Calculated properties

Task: estimate the r2SCAN-D4//ωB97X-D3(BJ) result for the gas-phase dissociation Mn(OAc)2 → Mn(OAc) + OAc (remark: not checked against measurements).
Answer: bond dissociation energy at 0 K 4.44 eV

Q: What does r2SCAN-D4//ωB97X-D3(BJ) give for the gas-phase dissociation BMe(NMe3) → B(NMe3) + CH3 (remark: not checked against measurements)?
A: The bond dissociation energy at 0 K is 3.28 eV.

Task: estimate the r2SCAN-D4//ωB97X-D3(BJ) result for the reaction MoF4(g) → MoF3(g) + F(g) (remark: not checked against measurements).
Answer: bond dissociation energy at 0 K 4.70 eV

Q: What does ωB97M-V//ωB97X-D3(BJ) give for the gas-phase dissociation MoO2Me → Mo(O)Me + O (remark: not checked against measurements)?
A: The bond dissociation energy at 0 K is 6.36 eV.

Q: What does r2SCAN-D4//ωB97X-D3(BJ) give for the gas-phase dissociation Pt(cod) → Pt + cod (cod: 1,5-cyclooctadiene) (remark: not checked against measurements; a ground state's spin is unsure)?
A: The bond dissociation energy at 0 K is 2.81 eV.

Q: What does r2SCAN-D4//ωB97X-D3(BJ) give for the gas-phase dissociation Ru(allyl)2(cod) → Ru(allyl)(cod) + allyl (cod: 1,5-cyclooctadiene) (remark: not checked against measurements)?
A: The bond dissociation energy at 0 K is 2.18 eV.

Q: What does r2SCAN-D4//ωB97X-D3(BJ) give for the reaction RuO2Br2(g) → RuOBr2(g) + O(g) (remark: not checked against measurements; a ground state's spin is unsure)?
A: The bond dissociation energy at 0 K is 4.35 eV.

Task: estimate the B2GP-PLYP-D3(BJ)//ωB97X-D3(BJ) result for the gas-phase dissociation EtCHO → C2H5 + HCO (parent molecule: propanal) (remark: not checked against measurements).
Answer: bond dissociation energy at 0 K 3.43 eV

Task: estimate the CCSD(T)//ωB97X-D3(BJ) result for the gas-phase dissociation CdMe2 → CdMe + CH3 (remark: not checked against measurements).
Answer: bond dissociation energy at 0 K 2.67 eV

Q: What does CCSD(T)//ωB97X-D3(BJ) give for vapor-phase LaCl2(NCO) splitting into neutral LaCl2 and NCO fragments (remark: not checked against measurements)?
A: The bond dissociation energy at 0 K is 5.27 eV.

Task: estimate the ωB97M-V//ωB97X-D3(BJ) result for the gas-phase dissociation nPrCOOH → CH3CH2CH2CO2 + H (parent molecule: butyric acid) (remark: not checked against measurements).
Answer: bond dissociation energy at 0 K 4.69 eV

Q: What does PBE0-D3(BJ)//ωB97X-D3(BJ) give for the gas-phase dissociation CH2NMe2 → NMe2 + CH2 (parent molecule: dimethylaminomethyl radical) (remark: not checked against measurements)?
A: The bond dissociation energy at 0 K is 4.07 eV.

Task: estimate the PBE0-D3(BJ)//ωB97X-D3(BJ) result for the gas-phase dissociation OBr2 → BrO + Br (remark: not checked against measurements).
Answer: bond dissociation energy at 0 K 1.20 eV

Q: What does r2SCAN-D4//ωB97X-D3(BJ) give for the gas-phase dissociation CoMe(CO)3 → CoMe(CO)2 + CO (remark: not checked against measurements; the double hybrid and the other functionals disagree; a ground state's spin is unsure)?
A: The bond dissociation energy at 0 K is 1.64 eV.

Q: What does r2SCAN-D4//ωB97X-D3(BJ) give for the reaction MoOBr3(g) → MoOBr2(g) + Br(g) (remark: not checked against measurements)?
A: The bond dissociation energy at 0 K is 3.02 eV.

Q: What does ωB97M-V//ωB97X-D3(BJ) give for the reaction AsHCl2(g) → AsCl2(g) + H(g) (remark: not checked against measurements)?
A: The bond dissociation energy at 0 K is 2.73 eV.

Task: estimate the B2GP-PLYP-D3(BJ)//ωB97X-D3(BJ) result for the gas-phase dissociation GaCl3(thf) → GaCl3 + THF (thf: tetrahydrofuran) (remark: not checked against measurements).
Answer: bond dissociation energy at 0 K 1.30 eV

Task: estimate the PBE0-D3(BJ)//ωB97X-D3(BJ) result for the reaction RuHCl2(g) → RuCl2(g) + H(g) (remark: not checked against measurements).
Answer: bond dissociation energy at 0 K 2.24 eV

Task: estimate the CCSD(T)//ωB97X-D3(BJ) result for the reaction RuI4(g) → RuI3(g) + I(g) (remark: not checked against measurements; includes a large, rough spin-orbit shift).
Answer: bond dissociation energy at 0 K 1.73 eV

Task: estimate the ωB97M-V//ωB97X-D3(BJ) result for vapor-phase SnCl4(OH2) splitting into neutral SnCl4 and H2O fragments (remark: not checked against measurements).
Answer: bond dissociation energy at 0 K 0.28 eV

Q: What does r2SCAN-D4//ωB97X-D3(BJ) give for the gas-phase dissociation WCl5(NHMe2) → WCl4(NHMe2) + Cl (remark: not checked against measurements)?
A: The bond dissociation energy at 0 K is 2.93 eV.

Q: What does B2GP-PLYP-D3(BJ)//ωB97X-D3(BJ) give for the reaction GeCl3(NSi2H6)(g) → GeCl2(NSi2H6)(g) + Cl(g) (remark: not checked against measurements)?
A: The bond dissociation energy at 0 K is 3.88 eV.

Q: What does CCSD(T)//ωB97X-D3(BJ) give for the reaction PHCl(g) → PCl(g) + H(g) (remark: not checked against measurements)?
A: The bond dissociation energy at 0 K is 3.02 eV.

Task: estimate the CCSD(T)//ωB97X-D3(BJ) result for the reaction SnFCl3(g) → SnCl3(g) + F(g) (remark: not checked against measurements).
Answer: bond dissociation energy at 0 K 4.71 eV

Task: estimate the ωB97M-V//ωB97X-D3(BJ) result for the gas-phase dissociation Al(tBu) → Al + tBu (remark: not checked against measurements).
Answer: bond dissociation energy at 0 K 2.51 eV

Task: estimate the ωB97M-V//ωB97X-D3(BJ) result for the gas-phase dissociation AlMe2(SiCl3) → AlMe(SiCl3) + CH3 (remark: not checked against measurements).
Answer: bond dissociation energy at 0 K 3.55 eV

Q: What does PBE0-D3(BJ)//ωB97X-D3(BJ) give for the reaction SF3Cl(g) → SF2Cl(g) + F(g) (remark: not checked against measurements)?
A: The bond dissociation energy at 0 K is 3.59 eV.

Task: estimate the r2SCAN-D4//ωB97X-D3(BJ) result for the gas-phase dissociation GeH3(NiPr2) → GeH2(NiPr2) + H (remark: not checked against measurements).
Answer: bond dissociation energy at 0 K 3.15 eV

Q: What does B2GP-PLYP-D3(BJ)//ωB97X-D3(BJ) give for the gas-phase dissociation GaMe(PH3) → GaMe + PH3 (remark: not checked against measurements)?
A: The bond dissociation energy at 0 K is 0.15 eV.

Task: estimate the ωB97M-V//ωB97X-D3(BJ) result for the reaction PtOBr2(g) → PtOBr(g) + Br(g) (remark: not checked against measurements; includes a large, rough spin-orbit shift; a ground state's spin is unsure; spin-contaminated).
Answer: bond dissociation energy at 0 K 1.62 eV

Task: estimate the ωB97M-V//ωB97X-D3(BJ) result for the gas-phase dissociation InMe2(PH3) → InMe(PH3) + CH3 (remark: not checked against measurements).
Answer: bond dissociation energy at 0 K 1.19 eV

Q: What does r2SCAN-D4//ωB97X-D3(BJ) give for the gas-phase dissociation SiHEt2 → SiEt2 + H (remark: not checked against measurements)?
A: The bond dissociation energy at 0 K is 3.03 eV.